Calculated properties

When the reaction O-H* + O-Pd(hfac)* → (O)2Pd* + Hhfac (later ligand exchange; following O-H* + Pd(hfac)2 → O-Pd(hfac)* + Hhfac; the grafted Pd is bonded to one O and one OH of the surface) on amorphous SiO<sub>2</sub> with a surface OH density of 4.1 nm⁻² (1.45 nm² cell) is calculated with HSE06-D3(BJ)//r2SCAN+rVV10 with a ωB97M-V cluster correction (remark: r2SCAN+rVV10 missed its lab check on barriers; may be largely strain; one patch of a glass that a learned potential made), the forward activation energy E<sub>a</sub> (from the initial state) is 1.46 eV and the ΔE‡_rev (adsorbed products → TS) is 0.11 eV.